Computed values

| compound | symmetry | case | theory | remark | result |
|---|---|---|---|---|---|
| SnC3O8 | #5 | - | DFT-PBEsol | doubtful | hole mass (harmonic mean over directions) 3.522 m_e |
| CaPbTi2O6 | P4mm | +1.5% uniaxial strain along [110], other dimensions held | DFT-PBE | - | hole mass (harmonic mean over directions) 0.559 m_e; energy relative to the unstrained cell 1.648 meV/atom; uniaxial stress, positive in tension 2.744 GPa |
| SnPtS4 | #164 | - | PBE+D3(BJ) | - | hole mass (harmonic mean over directions) 1.325 m_e |
| AlB3N4 | #44 | at 6 GPa | PBE+D4 | doubtful | hole mass (harmonic mean over directions) 1.132 m_e |
| paraelectric LiNbO3 | - | at 1.5 GPa | DFT-PBEsol | doubtful | hole mass (harmonic mean over directions) 1.756 m_e |
| orthorhombic K3SbS4 | - | +1% biaxial strain in the (001) plane | DFT-PBE | - | hole mass (harmonic mean over directions) 1.896 m_e; energy relative to the unstrained cell 0.493 meV/atom; mean in-plane stress, positive in tension 0.302 GPa |
| Mg2Pb4S5Se | #156 | on the lattice of Mg2Cd4S5Se | DFT-PBE | - | hole mass (harmonic mean over directions) 0.622 m_e |
| Ge3SnO8 | #12 | - | DFT-r2SCAN | - | hole mass (harmonic mean over directions) 1.353 m_e |
| Ca2TiSnO6 | #123 | - | DFT-PBEsol | - | hole mass (harmonic mean over directions) 1.159 m_e |
| GeSiO4 | #65 | +1.6% uniaxial strain along [100] | revPBE+D3(BJ) | - | hole mass (harmonic mean over directions) 1.339 m_e; energy relative to the unstrained cell 3.119 meV/atom; uniaxial stress, positive in tension 7.241 GPa |
| Cd2SeS | #115 | +2% uniaxial strain along [100] | DFT-PBEsol | - | hole mass (harmonic mean over directions) 0.195 m_e; energy relative to the unstrained cell 1.404 meV/atom; uniaxial stress, positive in tension 0.922 GPa |
| NaZnHBr2 | #47 | at 5 GPa | DFT-PBEsol | - | hole mass (harmonic mean over directions) 0.756 m_e |
| Rb2GeF6 | P-3m1 | - | DFT-PBE | doubtful | hole mass (harmonic mean over directions) 8.909 m_e |
| Li2CO3 | #15 | - | PBEsol+D3(BJ) | doubtful: it relaxed to a cell whose proportions differ from the given one's by over 8% | hole mass (harmonic mean over directions) 3.323 m_e |
| BN | F-43m | at 3 GPa | DFT-PBEsol | - | hole mass (harmonic mean over directions) 0.514 m_e |
| AlNbO4 | #115 | at 10 GPa | GLLB-SC | - | hole mass (harmonic mean over directions) 1.800 m_e |